[transition-state theory on optB88-vdW//r²SCAN+rVV10] HfO2 (amorphous, bare surface), tetrakis(dimethylamido)hafnium adsorbed on a full inhibitor layer of (dimethylamino)trimethylsilane (bound by SiMe3(NMe2) → SiC3H9* + C2H6N*; 0.8 per nm²), at a gas pressure of 10 Pa, in a 1.19 nm² simulation cell (remark: not checked against measurements; one patch of a glass that a learned potential made; with estimated vibrations): log10(θ) at adsorption-desorption equilibrium for the intact molecule, 250 °C, reactions ignored = -4.0
[transition-state theory on r²SCAN+rVV10] amorphous SiO2 with 4.1×10¹⁴ OH/cm², bis(cyclopentadienyl)nickel adsorbed, at a gas pressure of 10 Pa, in a 1.45 nm² simulation cell (remark: not checked against measurements; one patch of a glass that a learned potential made; the slab has a lower form): log10(θ) at adsorption-desorption equilibrium for the intact molecule, 250 °C, reactions ignored = -5.0
[transition-state theory on optB88-vdW//r²SCAN+rVV10] clean TiN (100) facet, Mo(CO)6 adsorbed on a full inhibitor layer of octylphosphonic acid (bound by OctPO3H2 → PC8H18O3* + ½ H2; 5.0 per nm²), less one molecule per cell,, at a gas pressure of 10 Pa, in a 1.78 nm² simulation cell (remark: not checked against measurements; with estimated vibrations): log10(θ) at adsorption-desorption equilibrium for the intact molecule, 250 °C, reactions ignored = -6.7
[transition-state theory on rev-vdW-DF2//r²SCAN+rVV10] amorphous MoO3 slab with a surface OH density of 4.1 per nm², modeling the native oxide on molybdenum, bis(ethylcyclopentadienyl)ruthenium adsorbed on a full inhibitor layer of ethanol (bound by EtOH + OH* → C2H5O* + H2O; 3.4 per nm²), at a gas pressure of 10 Pa, in a 1.46 nm² simulation cell (remark: not checked against measurements; its electronic state is in doubt; one patch of a glass that a learned potential made; with estimated vibrations): log10(θ) at adsorption-desorption equilibrium for the intact molecule, 250 °C, reactions ignored = -6.8
[transition-state theory on r²SCAN+rVV10] O-precovered W(110) (θ = 0.5 ML, threefold hollows, 2×1 structure), tricarbonyl(trimethylenemethane)ruthenium adsorbed on a full inhibitor layer of aniline (bound by aniline → C6H6N* + ½ H2; 3.5 per nm²), less one molecule per cell,, at a gas pressure of 10 Pa, in a 1.70 nm² simulation cell (remark: not checked against measurements; with estimated vibrations): log10(θ) at adsorption-desorption equilibrium for the intact molecule, 250 °C, reactions ignored = -5.0
[transition-state theory on HSE06-D3(BJ)//r²SCAN+rVV10] amorphous Al2O3 with 7.2×10¹⁴ OH/cm², MoO2Cl2 adsorbed on a full inhibitor layer of butylsilane (bound by SiH3(nBu) + H* → SiC4H11* + H2; 2.7 per nm²), less one molecule per cell,, at a gas pressure of 10 Pa, in a 1.11 nm² simulation cell (remark: not checked against measurements; one patch of a glass that a learned potential made; the slab has a lower form; with estimated vibrations): log10(θ) at adsorption-desorption equilibrium for the intact molecule, 400 °C, reactions ignored = -7.2
[transition-state theory on optB88-vdW//r²SCAN+rVV10] bare Ru(0001), tricarbonyl(trimethylenemethane)ruthenium adsorbed on a full inhibitor layer of (dimethylamino)dimethyl(octyl)silane (bound by SiMe2(nOct)(NMe2) → SiC12H28N* + ½ H2; 1.9 per nm²), 1.57 nm² cell, gas at 10 Pa (remark: not checked against measurements; it binds more strongly between the inhibitors; with estimated vibrations): log10(θ) at adsorption-desorption equilibrium for the intact molecule, 250 °C, reactions ignored = -3.2
[transition-state theory on HSE06-D3(BJ)//r²SCAN+rVV10] hydroxylated m-ZrO2(-111) with 4.5 × 10¹⁴ bridging OH/cm², (benzene)(1,3-cyclohexadiene)ruthenium adsorbed, at a gas pressure of 10 Pa, in a 1.33 nm² simulation cell (remark: not checked against measurements): log10(θ) at adsorption-desorption equilibrium for the intact molecule, 250 °C, reactions ignored = -3.5